Simulation summary

With PBEsol on rescaled r2SCAN geometries, we obtain for He_i diffusion in intermetallic Ni2Al3 (P-3m1, #164) (remark: not checked against measurements) a migration barrier for 3D diffusion without ZPE correction of 3.82 eV and a 3D diffusion barrier with r2SCAN zero-point correction of 3.80 eV.

With r²SCAN, we obtain for C_i diffusion in tantalum nitride (Ta2N) (P-31m, #162) (stable configuration: substitutional C on the N sublattice plus the ejected N atom) (remark: not checked against measurements; the lowest interstitial has a host atom off its site, which may take a high barrier to reach; in the undisturbed crystal it would dissolve less, bind to vacancies more strongly and perhaps move faster; reaching this path from the most stable site may cost more) a migration barrier for 3D diffusion without ZPE correction of 3.77 eV and a migration energy for three-dimensional diffusion including zero-point energy of 3.73 eV.